Calculated properties

| crystal | symmetry | system | theory | remark | result |
|---|---|---|---|---|---|
| LaPtInGa2 | P4/nmm | - | r2SCAN+SOC | - | electronic DOS in a window of about ±0.4 eV centered on the Fermi energy 0.413 states/eV per atom |
| SnSi<sub>7</sub>Ge<sub>8</sub> | P3m1, No. 156 | - | DFT (PBEsol) | - | arithmetic mean of the Voigt and Reuss shear moduli 50.23 GPa; isotropic Young's modulus in the Voigt–Reuss–Hill (VRH) scheme 123.6 GPa; elastic stiffness constant C<sub>11</sub> 149.6 GPa; elastic stiffness constant C<sub>12</sub> 46.99 GPa; elastic stiffness constant C<sub>13</sub> 29.24 GPa |
| Fe<sub>2</sub>SrBaO<sub>6</sub> | P4/mmm, No. 123 | neutral Sr vacancy (V<sub>Sr</sub>), 40-atom cell | PBEsol+DMFT | - | maximum long-time d-shell magnetic moment in the paramagnetic phase 3.585 Bohr magnetons; maximum equal-time d-shell moment 3.772 Bohr magnetons |
| Ni<sub>4</sub>Mg<sub>3</sub>P<sub>4</sub> | C2/m, No. 12 | neutral Mg vacancy (V<sub>Mg</sub>) (6-fold site), 33-atom cell | DFT (PBEsol) | - | electronic DOS in a window of about ±0.4 eV centered on the Fermi energy 0.430 states/eV per atom |
| Mg<sub>4</sub>As<sub>3</sub> | I-43d, No. 220 | neutral native Mg interstitial (Mg<sub>i</sub>), 56-atom cell | DFT (PBEsol) | - | electronic DOS in a window of about ±0.4 eV centered on the Fermi energy 0.438 states/eV per atom |
| Hf2Ti2C3N | R-3m | neutral Ti vacancy, 32-atom cell | rev-vdW-DF2 | - | electronic DOS in a window of about ±0.4 eV centered on the Fermi energy 0.220 states/eV per atom |
| (110) PdRuLa<sub>2</sub> surface | Fm-3m, No. 225 | 12.6 Å film | hybrid DFT (HSE06) | doubtful: it includes the strain energy of another functional's geometry | E<sub>surf</sub> 0.87 J/m^2 |
| Pt<sub>4</sub>S<sub>5</sub>Te<sub>3</sub> | Pm, No. 6 | nanosheet, 1 layer | HSE06+D3(BJ) | - | calculated E<sub>gap</sub> 1.16 eV |
| Bi<sub>2</sub>Sb<sub>4</sub>S<sub>4</sub>Te<sub>5</sub> | Cm, No. 8 | - | HSE06+D3(BJ) | - | calculated smallest direct gap 0.391 eV; hole effective mass m<sub>h</sub>* harmonically averaged over directions 0.182 m_0 |
| Ni<sub>3</sub>Pt<sub>4</sub>CoSi<sub>4</sub> | Pm, No. 6 | neutral Pt vacancy (V<sub>Pt</sub>) (12-fold site), 24-atom cell, from the pure elements | DFT (PBEsol) | - | formation energy 1.32 eV |
| NbWCN | Cm | neutral N vacancy (next to 1 Nb and 5 W), 24-atom cell, from the pure elements | DFT (r2SCAN) | - | formation energy 4.06 eV |
| Y2ScIn2 | P4/mbm | - | DFT (PBEsol) | - | electronic DOS in a window of about ±0.2 eV centered on the Fermi energy 0.966 states/eV per atom; arithmetic mean of the Voigt and Reuss shear moduli 42.97 GPa; isotropic Young's modulus in the Voigt–Reuss–Hill (VRH) scheme 105.7 GPa; elastic stiffness constant C<sub>11</sub> 115.9 GPa; elastic stiffness constant C<sub>12</sub> 37.02 GPa; elastic stiffness constant C<sub>13</sub> 47.81 GPa |
| Zn<sub>3</sub>Cu<sub>2</sub>Ni | P-3m1, No. 164 | neutral Cu-on-Zn antisite defect (Cu<sub>Zn</sub>) (next to 7 Cu and 1 Ni), 36-atom cell, from the pure elements | hybrid DFT (HSE06) | doubtful: it includes the strain energy of another functional's geometry | formation energy 0.33 eV |
| wolframite-type scandium tantalate | - | - | MS2 | doubtful: it includes the strain energy of another functional's geometry | heat of formation -3.35 eV per atom |
| Ga<sub>3</sub>RhIr<sub>2</sub>Fe<sub>3</sub>Ti<sub>2</sub>Hf | Cm, No. 8 | - | hybrid DFT (HSE06) | - | volume 13.6 Å³/atom |
| Sn<sub>2</sub>ZnCdAs<sub>4</sub> | I-4, No. 82 | - | PET-MAD-S 1.6 (machine-learned potential) | - | volume 26.8 Å³/atom |
| Y4SiSe3 | I4/mmm | (100) surface, 11.4 Å film | hybrid DFT (HSE06) | - | electronic DOS in a window of about ±0.2 eV centered on the Fermi energy 0.273 states/eV per atom |
| Al<sub>2</sub>MgSe<sub>4</sub> | P-42m, No. 111 | neutral Se-on-Mg antisite defect (Se<sub>Mg</sub>), 28-atom cell | DFT (r2SCAN) | - | average nearest-neighbor outward relaxation at the defect site 0.108 Å; max. displacement of host atoms 0.177 Å |
| LaBaNO | Pca2<sub>1</sub>, No. 29 | - | optB88-vdW | doubtful: it includes the strain energy of another functional's geometry | heat of formation -2.27 eV per atom |
| In<sub>2</sub>CuAu<sub>6</sub> | P4<sub>2</sub>/mnm, No. 136 | - | DFT (PBEsol) | - | wavenumber of the lowest-lying optical phonon at the Brillouin zone centre (negative if imaginary) 40.94 cm-1 |
| CaMgGa2 | P4/mmm | Ag substituting for Mg, 1 in 8 | r2SCAN+D3(BJ)-ATM | - | electronic DOS in a window of about ±0.4 eV centered on the Fermi energy 0.294 states/eV per atom |
| NaPbIrH6 | F-43m | Mn substituting for Ir, 1 in 4 | PBEsol+DMFT | - | maximum long-time d-shell magnetic moment in the paramagnetic phase 2.171 Bohr magnetons; maximum equal-time d-shell moment 2.500 Bohr magnetons |
| W<sub>11</sub>NbTa<sub>4</sub> | P-4m2, No. 115 | - | DFT (r2SCAN) | - | electronic DOS in a window of about ±0.4 eV centered on the Fermi energy 0.461 states/eV per atom |
| Zr<sub>3</sub>GeO<sub>8</sub> | I-42m, No. 121 | neutral Li at an interstitial site (Li<sub>i</sub>), 24-atom cell | r2SCAN+D3(BJ) | - | net magnetic moment of the simulation cell (spin only) 1 Bohr magnetons; max. atomic spin moment m<sub>s</sub> 0.177 Bohr magnetons |
| NbNaK<sub>2</sub>Se<sub>4</sub> | - | (100)-oriented slab, about 12 Å thick (on the ordered crystal's own axes), with S for the outermost Se | DFT (PBEsol) | - | IP 5.53 eV |
| ScSiTe<sub>3</sub> | P-31m, No. 162 | nanosheet, 1 layer | N12 | - | conduction band minimum below the vacuum level 4.47 eV |
| AlInMgTe<sub>4</sub> | I-4, No. 82 | Pb-for-In substitution (Pb<sub>In</sub>), 1 in 5 | DFT-LDA | doubtful: it includes the strain energy of another functional's geometry | substitutional energy 0.98 eV |
| Co2AlSi2 | P-3m1 | As substituting for Al, 1 in 6 | DFT (r2SCAN) | - | electronic DOS in a window of about ±0.4 eV centered on the Fermi energy 0.255 states/eV per atom |
| Cu<sub>4</sub>Mg<sub>2</sub>Ca | I4/mmm, No. 139 | - | SG4 | doubtful: it includes the strain energy of another functional's geometry | heat of formation -0.03 eV per atom |
| Ni<sub>7</sub>Pt<sub>2</sub>FeMn<sub>2</sub> | Cmmm, No. 65 | neutral Fe-on-Pt antisite defect (Fe<sub>Pt</sub>), 24-atom cell | DFT (PBEsol) | - | electronic DOS in a window of about ±0.4 eV centered on the Fermi energy 0.947 states/eV per atom; degree of spin polarisation around E<sub>F</sub> -5.51 %; net magnetic moment of the simulation cell (spin only) 30.79 Bohr magnetons; max. atomic spin moment m<sub>s</sub> 3.335 Bohr magnetons |
| Hg<sub>5</sub>CdTe<sub>6</sub> | P1, No. 1 | neutral H at an interstitial site (H<sub>i</sub>), 24-atom cell, from the pure elements | rev-vdW-DF2 | doubtful: it includes the strain energy of another functional's geometry | formation energy 1.45 eV |
| Ga<sub>6</sub>Cu<sub>6</sub>Y | C2/m, No. 12 | Hg-for-Ga substitution (Hg<sub>Ga</sub>) (site 3 of 3), 1 in 12 | DFT (r2SCAN) | - | electronic DOS in a window of about ±0.4 eV centered on the Fermi energy 0.249 states/eV per atom |